Computed values

An interstitial iridium atom in monoclinic HfO2 (net spin 2 μB at charge +5 and 1 μB at charge +4) was studied in DD-r2SCAN (remark: an unsure charge correction; the host also self-traps holes; such barriers missed their lab check, and real ones can be far lower), where its classical thermal barrier for hole capture from the 1D configuration-coordinate model, starting charge state +4 equals 0.07 eV and its hole capture barrier from Marcus theory (initial charge state +4) equals 0.08 eV.